First-principles data

formula; functional; remark; result
Nb3Au2/gallium phosphide (100) Schottky contact; r²SCAN; -; interface energy -0.33 J m-2
rhombohedral sodium lutetium sulfide (10-14) covered by hexagonal Ta2AlC(0001); r2SCAN+rVV10 with HSE06 band edges; this method failed a lab check: a barrier's change between two metals on one substrate; "barrier height ΦBn 0.51 eV; barrier height ΦBp 2.74 eV"